DFT results

Within ωB97M-V//ωB97X-D3(BJ), the gas-phase reaction Hf(CH3O)3Cp + cyclo[NHSiH2NHSiH2] → Hf(NHSiH2NHSiH2(cyclo[CHCHCHCHCH]))(CH3O)3 (second reactant: a molecular model of a silazane ring of two Si; surface modeled: silicon nitride) (remark: another of the model's groups binds in the highest saddle, which may lie too low) is found to have a Eckart tunneling factor at the highest transition state (100 °C) of 1, a Eckart tunneling factor at the highest transition state (200 °C) of 1, a Eckart tunneling factor at the highest transition state (300 °C) of 1 and a Eckart tunneling factor at the highest transition state (400 °C) of 1.
Within ωB97M-V//ωB97X-D3(BJ), the gas-phase ligand exchange WH2Cp2 + Zn(C2H5)2 → WH(C2H5)Cp2 + ZnH(C2H5) is found to have a Eckart tunneling factor at the highest transition state (100 °C) of 1, a Eckart tunneling factor at the highest transition state (200 °C) of 1, a Eckart tunneling factor at the highest transition state (300 °C) of 1 and a Eckart tunneling factor at the highest transition state (400 °C) of 1.
Within ωB97M-V//ωB97X-D3(BJ), the gas-phase abstraction Ru(chd)(CO)3 + OH → Ru(cyclo[CH2CHCHCHCHCH])(CO)3 + H2O (chd: 1,3-cyclohexadiene) is found to have a Eckart tunneling factor at the highest transition state (100 °C) of 1, a Eckart tunneling factor at the highest transition state (200 °C) of 1, a Eckart tunneling factor at the highest transition state (300 °C) of 1 and a Eckart tunneling factor at the highest transition state (400 °C) of 1.
Within ωB97M-V//ωB97X-D3(BJ), the gas-phase addition MoO2(acac)2 + NH3 → MoO(acac)2(NH2)(OH) (acac: acetylacetonate) is found to have a Eckart tunneling factor at the highest transition state (100 °C) of 4.1, a Eckart tunneling factor at the highest transition state (200 °C) of 2.3, a Eckart tunneling factor at the highest transition state (300 °C) of 1.7 and a Eckart tunneling factor at the highest transition state (400 °C) of 1.5.
Within ωB97M-V//ωB97X-D3(BJ), the gas-phase oxidative addition NbCp(CO)3 + NH3 → NbH(NH2)Cp(CO)3 is found to have a Eckart tunneling factor at the highest transition state (100 °C) of 2.9, a Eckart tunneling factor at the highest transition state (200 °C) of 1.9, a Eckart tunneling factor at the highest transition state (300 °C) of 1.5 and a Eckart tunneling factor at the highest transition state (400 °C) of 1.4.
Within ωB97M-V//ωB97X-D3(BJ), the formation of SiH2ClSiH2Cl from SiH2Cl2 and SiH2 via gas-phase insertion is found to have a Eckart tunneling factor at the highest transition state (100 °C) of 1, a Eckart tunneling factor at the highest transition state (200 °C) of 1, a Eckart tunneling factor at the highest transition state (300 °C) of 1 and a Eckart tunneling factor at the highest transition state (400 °C) of 1.
the gas-phase reaction Ru(tmm)(CO)2 + Si(CH3)(OSiH3)3 → Ru(Si(OSiH3)3)(CH3)(tmm)(CO)2 (second reactant: a molecular model of a methyl; surface modeled: a low-k organosilicate; tmm: trimethylenemethane) was studied in ωB97M-V//ωB97X-D3(BJ), where its Eckart tunneling factor at the highest transition state (100 °C) equals 1, its Eckart tunneling factor at the highest transition state (200 °C) equals 1, its Eckart tunneling factor at the highest transition state (300 °C) equals 1 and its Eckart tunneling factor at the highest transition state (400 °C) equals 1.
vapor-phase H2 addition to MoOF4 producing MoH(OH)F4 was studied in ωB97M-V//ωB97X-D3(BJ), where its Eckart tunneling factor at the highest transition state (100 °C) equals 7.9, its Eckart tunneling factor at the highest transition state (200 °C) equals 3, its Eckart tunneling factor at the highest transition state (300 °C) equals 2 and its Eckart tunneling factor at the highest transition state (400 °C) equals 1.6.